formula, symmetry, theory, Y 4d orbital occupancy per atom, mean energy of the filled yttrium 4d states measured from the Fermi level [eV], Sb 5s orbital occupancy per atom, mean energy of the filled antimony 5s states measured from the Fermi level [eV], Sb 5p orbital occupancy per atom, mean energy of the filled antimony 5p states measured from the Fermi level [eV]
Y5Sb3F, P63/mcm, r2SCAN meta-GGA, 2.2, -2.31, 1.5, -10.16, 3.7, -3.41